Q: What does r2SCAN+rVV10 give for Mg3Pt5 (Cmmm)?
A: The bulk modulus is 176 GPa.

Q: What does r2SCAN give for Ca2Ga3 (Fdd2)?
A: The bulk modulus is 50 GPa.

Task: estimate the r2SCAN+rVV10 result for NaGdBr4 (P2/c).
Answer: bulk modulus 21 GPa

Q: What does r2SCAN give for Ho4Sb3 (I-43d)?
A: The bulk modulus is 74 GPa.